Computed values

1. rhombohedral BaCu2In (R-3m): PBEsol C13 19.50 GPa, C33 65.60 GPa, C44 10.89 GPa, ν_VRH 0.322, longitudinal wave velocity of the polycrystalline aggregate 3.431 km s⁻¹, speed of sound (shear waves, polycrystal) 1.760 km s⁻¹